First-principles data

According to r2SCAN+rVV10, the reaction Hf(NMe2)4 → Hf(NMe2)3* + NMe2* (Hf(NMe2)4 = tetrakis(dimethylamido)hafnium) at a full inhibitor layer of pyrrole (bound by pyrrole → C4H4N* + ½ H2; 4.0 per nm²) on pristine Cu(111) (1.48 nm² cell) (remark: the inhibitors move aside, over an unknown barrier) has a d(Hf–N) of the reacting pair at the TS of 3.25 Å, a d(Hf–Cu) of the reacting pair at the TS of 4.40 Å and a d(N–Cu) of the reacting pair at the TS of 1.98 Å.
At the r2SCAN+rVV10 level, the reaction N-H* + HfCl4 → N-HfCl3* + HCl at a full inhibitor layer of hexafluoroacetylacetone (enol) (bound by Hhfac + NH2* → C5HO2F6* + NH3; 1.7 per nm²), less one molecule per cell, on amorphous Si3N4 with 4.3 NH2 and 4.3 NH per nm² (1.16 nm² cell) (remark: an unconfirmed saddle; one patch of a glass that a learned potential made; the slab has a lower form) shows a d(Hf–N) of the reacting pair at the TS of 2.08 Å, a smaller reactive N-H separation at the transition state of 2.71 Å, a longer of the two N-H distances involved in the reaction at the transition state of 4.45 Å, a d(Hf–Cl) of the reacting pair at the TS of 4.75 Å and a d(H–Cl) of the reacting pair at the TS of 1.29 Å.
According to r2SCAN+rVV10, the reaction [C5H14NSi]* + HfCl4 → Cl* + [C5H14NSi]HfCl3* at a full inhibitor layer of (dimethylamino)trimethylsilane (bound by SiMe3(NMe2) → SiC5H14N* + ½ H2; 1.9 per nm²) on pristine Ru(0001) (1.57 nm² cell) has a d(Hf–N) of the reacting pair at the TS of 2.19 Å, a d(Hf–Cl) of the reacting pair at the TS of 3.58 Å and a d(Cl–Ru) of the reacting pair at the TS of 2.52 Å.
According to r2SCAN+rVV10, the reaction Hf(NMe2)4 → Hf(NMe2)3* + NMe2* (Hf(NMe2)4 = tetrakis(dimethylamido)hafnium) at a full inhibitor layer of 3-hexyne (bound by hexyne → C6H9* + ½ H2; 3.4 per nm²), less one molecule per cell, on pristine W(110) (1.48 nm² cell) has a d(Hf–N) of the reacting pair at the TS of 3.02 Å and a d(N–W) of the reacting pair at the TS of 3.42 Å.
At the r2SCAN+rVV10 level, the reaction Hf(NMe2)4 → Hf(NMe2)3* + NMe2* (Hf(NMe2)4 = tetrakis(dimethylamido)hafnium) at a full inhibitor layer of 3-hexyne (bound by hexyne → C6H9* + H*; 2.6 per nm²) on clean TiSi2(001) with the C54 structure (1.57 nm² cell) (remark: the slab has a lower form) shows a d(Hf–N) of the reacting pair at the TS of 3.20 Å and a d(N–Ti) of the reacting pair at the TS of 2.19 Å.
According to r2SCAN+rVV10, the reaction [C6H6N]* + Hf(OtBu)4 → OtBu* + [C6H6N]Hf(OtBu)3 (Hf(OtBu)4 = tetrakis(tert-butoxo)hafnium) at a full inhibitor layer of aniline (bound by aniline + OH* → C6H6N* + H2O; 4.2 per nm²), less one molecule per cell, on amorphous HfO2 with 6.7 OH/nm² (1.19 nm² cell) (remark: an unconfirmed saddle; one patch of a glass that a learned potential made) has a smaller reactive Hf-N separation at the transition state of 2.20 Å, a longer of the two Hf-N distances involved in the reaction at the transition state of 2.76 Å, a smaller reactive O-Hf separation at the transition state of 2.11 Å and a longer of the two O-Hf distances involved in the reaction at the transition state of 2.94 Å.